At the DD-RSH-CAM level, Be2SbN3 (Cmc21) shows a calculated Eg of 3.7 eV.
At the r2SCAN meta-GGA level, W3Zr2Nb3 (Immm) (sheared by +2.4% between the [100] and [001] axes) shows a calculated Eg of 0.0 eV.
At the LDA (VWN) level, BiCu2SbS2Cl4 (Amm2) shows a calculated Eg of 0.5 eV.
At the HSE12s level, wurtzite-stannite HgAg2GeS4 shows a calculated Eg of 1.5 eV.